DFT results

At the N12 level, intermetallic BaLaAu₂Sn₂ [P3̄m1, trigonal] (remark: doubtful: it includes the strain energy of another functional's geometry) shows a ΔEf of -0.73 eV atom⁻¹.
At the r2SCAN+rVV10 level, the (010) surface of lead iron bismuth oxide (Pb₂FeBiO₆) [C2/m, monoclinic] (11.3 Å thick) (remark: not the ground state) shows a magnetic moment per atom of 0.30 μ_B/atom.
According to HSE06+D3(BJ), a 2D slab of Bi₂Sb₄S₄Te₅ [Cm, monoclinic] (2 layers thick) (remark: doubtful) has an ionization potential (IP) of 5.24 eV.
At the PET-OMAD-S (machine-learned potential) level, ScNb2B4 [Immm] shows a Voigt–Reuss–Hill shear modulus of 181.4 GPa, an E_Hill of 425.6 GPa, a Poisson's ratio νH in the Hill approximation of 0.173, a longitudinal sound speed in the polycrystalline material of 8.627 km s⁻¹, a speed of sound (shear waves, polycrystal) of 5.424 km s⁻¹ and a Debye temperature (elastic) of 810.8 K.
At the PBEsol level, NiCu3 [R-3m] shows a density of states within about 0.4 eV of the Fermi energy of 0.705 states/eV per atom, a Voigt–Reuss–Hill shear modulus of 63.08 GPa, an E_Hill of 169.9 GPa, a C11 of 295.8 GPa, a C12 of 139.1 GPa and a C13 of 119.5 GPa.
According to r2SCAN+D3(BJ)-ATM, Bi substituting for Sn in CdGa2SnO6 [C2/c] (1 in 4) (remark: doubtful: it includes the strain energy of another functional's geometry) has an energy of substitution of 2.80 eV.
According to PET-OMat-S (machine-learned potential), neutral antisite In on the Y sublattice (In_Y) in Y₃PdAuAgIn₃ [P3, trigonal] (27-atom supercell, referenced to the pure elements) has a defect formation enthalpy ΔHf of 1.69 eV.
According to r²SCAN, the (110) surface of palladium zinc antimonide (Pd₈Zn₂Sb) [C2/m, monoclinic] (7.7 Å thick) has a mean nearest-neighbour distance of 2.579 Å, a slab thickness between the outermost nuclei of 7.264 Å and a minimum interatomic distance of 2.510 Å.
According to r²SCAN, a neutral vacancy on the Sb sublattice (V_Sb) in cobalt nickel indium antimonide (CoNi₂InSb) [P6̄m2, hexagonal] (30-atom host supercell) has a spin polarisation near the Fermi level of -28.57 %, a net spin magnetic moment per cell of 9.218 μB and a highest spin moment of any atom of 2.032 μB.
At the r²SCAN level, a neutral Al vacancy in ZrGaAl2 [I4/mmm] (36-atom cell) shows a mean outward NN displacement Δr around the defect of -0.033 Å and a greatest distance moved by any host atom of 0.138 Å.
According to PET-OMat-S (machine-learned potential), a neutral vacancy on the Ba sublattice (V_Ba) (site 1 of 2) in barium niobium titanium oxide (Ba₃Nb₂TiO₉) [P3̄m1, trigonal] (30-atom supercell, referenced to the pure elements) has a defect formation enthalpy ΔHf of 3.12 eV.
According to PBEsol, cesium plutonyl chloride (Cs₂PuO₂Cl₄) [C2/m, monoclinic] has a minimum interatomic distance of 1.751 Å.
According to HSE06, PbSi4 [Imm2] (remark: doubtful: it includes the strain energy of another functional's geometry) has a ΔEf of 0.24 eV atom⁻¹.
According to PET-OMAD-S (machine-learned potential), Al5NAs3Sb [Cm] has a ΔEf of -0.40 eV atom⁻¹.
At the HSE12s level, calcium iridium phosphide (CaIrP) [P2₁3, cubic] shows a density of states within about 0.4 eV of the Fermi energy of 0.183 states/eV per atom.
According to BEEF-vdW, intermetallic LaPtGa₃ (100) [I4mm, tetragonal] (10.8 Å thick) (remark: doubtful: it includes the strain energy of another functional's geometry) has a specific surface energy of 1.02 J/m2.
According to PBEsol, intermetallic Ti₄Ru₃Cu [Fmmm, orthorhombic] has a density of states within about 0.4 eV of the Fermi energy of 0.614 states/eV per atom.
At the r²SCAN level, a (010) thin film of intermetallic TiRu₃Al₂ (≈13-Å-thick layer, film plane {110} in the underlying cubic frame, outermost Al exchanged for Ag) shows a work function of 4.63 eV.
At the r²SCAN level, a neutral Zr-on-Hf antisite (site 2 of 4) in a sheet of Hf4ZrSe8Te2 (30-atom cell) (remark: doubtful: the cell may not be fully relaxed) shows an ionization potential (IP) of 5.10 eV.
According to r²SCAN, GaAlBAs₃ (010) [Cm, monoclinic] (9.4 Å thick) has an ionization potential (IP) of 5.29 eV.
At the HISS level, Ni₃GeSe₄ (100) [I4̄2m, tetragonal] (13.4 Å thick) shows a density of states within about 0.2 eV of the Fermi energy of 0.442 states/eV per atom.
According to HSE06, intermetallic ScRhCoIn [F4̄3m, cubic] has a density of states within about 0.4 eV of the Fermi energy of 0.206 states/eV per atom.
At the r²SCAN level, ordered Sn₀.₂₅Ge₀.₅Si₀.₂₅Se₁.₇₅S₀.₂₅ [P1, triclinic] shows a ΔEf of -0.40 eV atom⁻¹.
At the PBEsol level, Zn2Cu3NiSe8 [Imm2] shows a density of states within about 0.4 eV of the Fermi energy of 0.723 states/eV per atom and an enthalpy of mixing ΔH_mix from the F4̄3m end members Zn₅NiSe₈ and Cu₅NiSe₈ of 7.542 meV atom⁻¹.
At the PET-OMat-S+D3(BJ) (machine-learned potential) level, Si on the As site (Si_As) in zinc-blende indium(III) arsenide [F4̄3m, cubic] (1 of 16 replaced) shows an energy of substitution of 1.29 eV.
According to HLE17, intermetallic TiPdAu₂ (100) [Pmmn, orthorhombic] (7.0 Å thick) has a work function of 5.12 eV.
At the r2SCAN+rVV10 level, Ba on the Ca site (Ba_Ca) in strontium calcium gold nitride (SrCaAuN) [P2₁/m, monoclinic] (1 of 8 replaced) shows an energy of substitution of 1.13 eV.
According to vdW-DF-C09, a neutral Ir-on-W antisite (site 3 of 5) in W5MoIr5Cu [Pm] (24-atom cell) has a density of states within about 0.4 eV of the Fermi energy of 0.620 states/eV per atom.
According to HSE06, intermetallic Ti₆CoCu (100) [I4/mmm, tetragonal] (10.5 Å thick) has a density of states within about 0.2 eV of the Fermi energy of 0.681 states/eV per atom.
At the MACE-MPA-0 (machine-learned potential) level, intermetallic Ir₅RhCo₈ [C2, monoclinic] shows a Voigt–Reuss–Hill shear modulus of 130.1 GPa, an E_Hill of 334.6 GPa, a maximum zone-centre phonon frequency ω_max of the modelled cell of 222.4 cm^-1, an enthalpy of mixing ΔH_mix from the Imm2 end members Ir₃Co₄ and Rh₃Co₄ of -1.195 meV atom⁻¹, a Poisson's ratio νH in the Hill approximation of 0.286 and a longitudinal sound speed in the polycrystalline material of 5.499 km s⁻¹.
According to r²SCAN, As on the Si site (As_Si) (5-fold site) in calcium platinum gallium silicide (Ca₂Pt₇GaSi₃) [I4̄m2, tetragonal] (1 of 6 replaced) has an energy of substitution of 0.88 eV.
According to SCAN, neutral antisite Mg on the Cd sublattice (Mg_Cd) (site 2 of 2) in ordered Mg₀.₆₂₅Cd₀.₃₇₅S [P4̄, tetragonal] (32-atom supercell, referenced to the pure elements) (remark: doubtful: it includes the strain energy of another functional's geometry) has a defect formation enthalpy ΔHf of -1.75 eV.